Computed values

compound, space group, system, functional, result, measured
Na2Cu(SO4)2, "C2/m, No. 12", (001) slab, r2SCAN+U, surface energy σ 0.18 J m⁻², -
silica sodalite (SiO2), Im-3m, -, r2SCAN meta-GGA, r2SCAN high-frequency relative permittivity 1.83, SiO2 (amorphous): electronic permittivity 2.15 (high-frequency dielectric constant)
CdNiIn6V8O32, "P2/m, No. 10", -, r2SCAN+U, enthalpy of formation -2.08 eV atom⁻¹, -
Zr2Ni2Sn, "P4_2/mnm, No. 136", "(112) slab, no spin", r2SCAN meta-GGA, work function φ 3.91 eV, -
CdIn2Se2S2, "F-43m, No. 216", -, r2SCAN meta-GGA, mass per unit volume 5.35 g cm⁻³; E_hull (compound itself excluded from the hull) 24 meV/atom; atomization energy per atom 3.16 eV atom⁻¹, -
GdCu5In, "R-3m, No. 166", (11-20) slab, r2SCAN meta-GGA, work function φ 4.09 eV, -
Co4IrPd4, C2/m, -, r2SCAN meta-GGA, enthalpy of formation 0.06 eV atom⁻¹, -
Mn8Sb15O29(AsO4), Pm, -, r2SCAN+U, modulus of rigidity 17 GPa; elastic modulus (E) 46 GPa, -